Computed values

PET-OMAD-S (machine-learned potential) predicts that cubic La$_6$Al$_2$CO [Fm-3m, cubic] (remark: doubtful: the cell and its end members may not have kept one structure) has a ΔH$_{mix}$ relative to La$_3$AlC (Pm-3m) and La$_3$AlO (Pm-3m) of -47.26 meV per atom.